DFT results

As dangling bond (back-bonds to one As, one Ga and one In) near Al2O3 on In0.5Ga0.5As(001) with an As-terminated surface, 1.4 Å into the In0.5Ga0.5As from interface 2, the lower As-terminated (001) face of In0.5Ga0.5As against Al2O3, total charge 0, reaction: among the atoms of As• + H2S, a step that forms As-S by r2SCAN (remark: one path at one site in one model; not checked against measurements) → energy of the final state with respect to the neutral dangling bond plus free H2S -0.50 eV